Calculations on Ce on Ga's site in ZnInGaO4 [R3m] (ordered model, charge +1) with DFT (r2SCAN) yield an off-center displacement of Ce of 0.07 Å.